Computed values

formula & symmetry & method & B0 [GPa] \\
\hline
triclinic C12H14Cu3I3N4S & P-1 & r²SCAN+rVV10 & 16 \\